Simulation summary

[hybrid DFT (HSE06)] monoclinic HfO2 [P21/c], Nb on Hf's site next to interstitial N (remark: Nb_Hf–N_i(-2) can rearrange into a lower defect; Nb_Hf–N_i can rearrange into a lower defect): net spin moment (charge -2) = 0 μB